{"formula": "ordered Mg₀.₇Zn₀.₃O", "sg": "Pmmn", "xc": "a search for surface states (r2SCAN)", "remark": "may differ on a face or cut of like energy", "theoretical energy range of the band gap covered by surface states [eV]": 0.32, "theoretical band gap narrowing due to occupied surface states [eV]": 0.00, "theoretical energy depth to which empty surface states extend into the bandgap [eV]": 0.32}
{"formula": "SbO(PO₄)", "sg": "C2/c", "case": "face: (1 1 0)", "xc": "a search for surface states (r2SCAN)", "theoretical energy range of the band gap covered by surface states [eV]": 1.98, "theoretical band gap narrowing due to occupied surface states [eV]": 1.88, "theoretical energy depth to which empty surface states extend into the bandgap [eV]": 0.10}
{"formula": "SrCa₂Pb₄S₇", "sg": "C2/m", "case": "face: (3 1 1)", "xc": "a search for surface states (r2SCAN+rVV10)", "theoretical energy range of the band gap covered by surface states [eV]": 0.00, "theoretical band gap narrowing due to occupied surface states [eV]": 0.00, "theoretical energy depth to which empty surface states extend into the bandgap [eV]": 0.00}
{"formula": "Be₄ZrN₄", "sg": "P2/c", "xc": "a search for surface states (r2SCAN)", "remark": "may differ on a face or cut of like energy", "theoretical energy range of the band gap covered by surface states [eV]": 0.00, "theoretical band gap narrowing due to occupied surface states [eV]": 0.00, "theoretical energy depth to which empty surface states extend into the bandgap [eV]": 0.00}
{"formula": "Ba₂MgGe₂O₇", "sg": "P4̄2₁m", "xc": "a search for surface states (r2SCAN)", "remark": "may differ on a face or cut of like energy", "theoretical energy range of the band gap covered by surface states [eV]": 0.65, "theoretical band gap narrowing due to occupied surface states [eV]": 0.65, "theoretical energy depth to which empty surface states extend into the bandgap [eV]": 0.00}
{"formula": "InS", "sg": "Pnnm", "xc": "a search for surface states (r2SCAN)", "remark": "may differ on a face or cut of like energy", "theoretical energy range of the band gap covered by surface states [eV]": 0.30, "theoretical band gap narrowing due to occupied surface states [eV]": 0.27, "theoretical energy depth to which empty surface states extend into the bandgap [eV]": 0.03}
{"formula": "Mg₃In₂AlP₃Se₂S", "sg": "Pmn2₁", "xc": "a search for surface states (r2SCAN+rVV10)", "theoretical energy range of the band gap covered by surface states [eV]": 0.03, "theoretical band gap narrowing due to occupied surface states [eV]": 0.03, "theoretical energy depth to which empty surface states extend into the bandgap [eV]": 0.00}
{"formula": "Al₂Ge₃O₉", "sg": "P1̄", "xc": "a search for surface states (r2SCAN)", "remark": "may differ on a face or cut of like energy", "theoretical energy range of the band gap covered by surface states [eV]": 1.38, "theoretical band gap narrowing due to occupied surface states [eV]": 1.19, "theoretical energy depth to which empty surface states extend into the bandgap [eV]": 0.20}
{"formula": "Si₂O₃Cl₂", "sg": "C2", "xc": "a search for surface states (r2SCAN+rVV10)", "remark": "a learned potential puts a cut that couldn't be used 0.22 J/m² lower", "theoretical energy range of the band gap covered by surface states [eV]": 3.53, "theoretical band gap narrowing due to occupied surface states [eV]": 3.01, "theoretical energy depth to which empty surface states extend into the bandgap [eV]": 0.52}
{"formula": "Al₂Ge₂O₇", "sg": "Fdd2", "xc": "a search for surface states (r2SCAN)", "theoretical energy range of the band gap covered by surface states [eV]": 0.44, "theoretical band gap narrowing due to occupied surface states [eV]": 0.44, "theoretical energy depth to which empty surface states extend into the bandgap [eV]": 0.00}
{"formula": "In₂Si₂O₇", "sg": "P2₁/c", "xc": "a search for surface states (r2SCAN)", "theoretical energy range of the band gap covered by surface states [eV]": 0.59, "theoretical band gap narrowing due to occupied surface states [eV]": 0.29, "theoretical energy depth to which empty surface states extend into the bandgap [eV]": 0.30}
{"formula": "Ga₂Ge₂O₇", "sg": "P2₁/c", "xc": "a search for surface states (r2SCAN)", "theoretical energy range of the band gap covered by surface states [eV]": 0.30, "theoretical band gap narrowing due to occupied surface states [eV]": 0.30, "theoretical energy depth to which empty surface states extend into the bandgap [eV]": 0.00}
{"formula": "SrGa₄O₇", "sg": "P6₃/m", "xc": "a search for surface states (r2SCAN)", "remark": "may differ on a face or cut of like energy", "theoretical energy range of the band gap covered by surface states [eV]": 0.31, "theoretical band gap narrowing due to occupied surface states [eV]": 0.26, "theoretical energy depth to which empty surface states extend into the bandgap [eV]": 0.06}
{"formula": "CaMg2AsP", "sg": "P3m1", "xc": "a search for surface states (r2SCAN)", "theoretical energy range of the band gap covered by surface states [eV]": 0.00, "theoretical band gap narrowing due to occupied surface states [eV]": 0.00, "theoretical energy depth to which empty surface states extend into the bandgap [eV]": 0.00}
{"formula": "Sn(SO4)2", "sg": "P21/c", "case": "face: (0 1 0), atoms: as cut", "xc": "a search for surface states (r2SCAN)", "theoretical energy range of the band gap covered by surface states [eV]": 2.43, "theoretical band gap narrowing due to occupied surface states [eV]": 1.85, "theoretical energy depth to which empty surface states extend into the bandgap [eV]": 0.59}
{"formula": "orthorhombic ZnGeN2", "sg": "Pna21", "xc": "a search for surface states (r2SCAN)", "remark": "may differ on a face or cut of like energy", "theoretical energy range of the band gap covered by surface states [eV]": 0.23, "theoretical band gap narrowing due to occupied surface states [eV]": 0.15, "theoretical energy depth to which empty surface states extend into the bandgap [eV]": 0.08}